DFT results

Calculations on the reaction Mo(C6H6)(CO)3(g) → Mo(s) + C6H6(g) + 3 CO(g) with ωB97M-V with measured sublimation enthalpies (remark: this method missed its lab check) yield a ΔH_298K for the reaction of 0.24 eV.
Calculations on the reaction Ru(dmbd)(CO)3(g) + 15/2 O2(g) → Ru(s) + 9 CO2(g) + 5 H2(g) (dmbd: 2,3-dimethylbutadiene) with CCSD(T) with measured sublimation enthalpies yield a ΔH_298K for the reaction of -31.90 eV.